Computed values

| Compound | System | Functional | Remark | Result |
|---|---|---|---|---|
| amorphous InGaZnO$_4$ | O atom (bonded to 1 In, 1 Ga and 1 Zn; 3.14 Å from the defect) at interstitial H (charge -1; as H on metal; nearest metals In at 1.9 Å, In at 2.0 Å, Zn at 3.3 Å, Zn at 3.3 Å and Ga at 3.3 Å) | HSE06 on r²SCAN geometries | such values missed their lab check; a learned potential made the glass; usually not the lowest form at this charge | C_Q(¹⁷O) 4.73 MHz |
| a-In–Ga–Zn–O with cation ratio In:Ga:Zn = 4:2:3 | O atom (bonded to 3 In and 1 Zn; 3.43 Å from the defect) at an O vacancy holding one H (charge +1; as H on metal; the missing O was bonded to 2 In and 1 Zn; nearest metals In at 2.0 Å, Zn at 2.1 Å, In at 2.1 Å, Ga at 3.5 Å and In at 3.5 Å) | LAK on r²SCAN geometries | such values missed their lab check; a learned potential made the glass | C_Q(¹⁷O) 2.11 MHz |
| a-In–Ga–Zn–O with cation ratio In:Ga:Zn = 3:1:1 | O atom (bonded to 2 In and 1 Ga; 2.72 Å from the defect) at an O vacancy holding one H (charge -1; as H on metal; the missing O was bonded to 3 In and 1 Ga; nearest metals Ga at 1.4 Å, In at 2.0 Å, In at 2.5 Å, In at 3.6 Å and Ga at 3.9 Å) | r²SCAN | such values missed their lab check; a learned potential made the glass; metals trap two of the electrons, and in HSE06 such forms are almost never as stable as charge +1 | C_Q(¹⁷O) 3.78 MHz; quadrupole asymmetry parameter η 0.37 |
| a-In–Ga–Zn–O with cation ratio In:Ga:Zn = 4:1:1 | O atom (bonded to 3 In; 2.80 Å from the defect) at an O vacancy holding two H (charge +2; as one H on metal and a hydroxyl; the missing O was bonded to 4 In; nearest metals In at 2.1 Å, In at 2.2 Å, In at 2.3 Å, In at 2.7 Å and In at 3.6 Å) | HSE06 on r²SCAN geometries | such values missed their lab check; a learned potential made the glass; includes a lasting rearrangement of the glass | C_Q(¹⁷O) 5.75 MHz |